* orthorhombic Pd2Ge (space group No. 62): r2SCAN N(EF) 0.19 per eV per atom
* tetragonal Sr2ZnGa3Ge4 (space group No. 115): r2SCAN imaginary part of the interband dielectric function at 0.5 eV 38, imaginary part of the interband dielectric function at 0.75 eV 22, imaginary part of the interband dielectric function at 1 eV 20, imaginary part of the interband dielectric function at 1.25 eV 16, imaginary part of the interband dielectric function at 1.5 eV 16, imaginary part of the interband dielectric function at 2 eV 20
* tetragonal Sr2Pd3AuSb4 (space group No. 115): r2SCAN cell volume per atom 24 Å3/atom
* cubic Sc3Rh4Ga8 (space group No. 225): r2SCAN 450 nm reflectance 43 %, 550 nm reflectance 47 %, 633 nm reflectance 46 %, 650 nm reflectance 48 %